DFT results

1. oxygen vacancy near the a-ZrO₂/a-SiO₂ interface, site in the amorphous SiO₂ film, 4.1 Å off interface 2, CN = 2 (Si): TASK (remark: one site in one model; a metastable level in HSE06; not converged with the cell's size; the same calculation in HSE06 missed its lab check) transition level above valence band of amorphous ZrO2 (+2/+1) 2.60 eV